Simulation summary

formula	system	functional	result
first transition state in the aqueous cleavage of the Si-O bond of Si(OSiH3)(OH)2-OSiH3 (a cluster model of SiO2) by acetic acid	3 further explicit waters, etchant at 1 mol/L, associative path; at this point: Si-O forms	ωB97M-V/SMD//B3LYP-D4	Wiberg bond order (WBO) of the silicon–oxygen bond to the leaving group 0.70; IAO charge on the central Si atom 1.88 e; q_IAO(leaving O) -1.01 e; WBI of the forming Si–O bond 0.23
first transition state in the aqueous cleavage of the Si-O bond of Si(OH)2F-OSiH3 (a cluster model of SiO2) by HF with HCl	3 further explicit waters, etchant at 1 mol/L, its parts already together, associative path; at this point: Si-F forms and H transfer	ωB97M-V/SMD//B3LYP-D4	Wiberg bond order (WBO) of the silicon–oxygen bond to the leaving group 0.75; IAO charge on the central Si atom 1.97 e; q_IAO(leaving O) -1.01 e; WBI of the forming Si–F bond 0.19